DFT results

At the r2SCAN level, C at the Σ3 (112) symmetric tilt boundary with a [11̄0] tilt axis in fcc rhodium (1.41 solute atoms per nm²) (remark: this method missed its lab check) shows an energy change on moving the solute from its most stable bulk Rh site to the most stable segregation site (negative if bound) of -0.46 eV.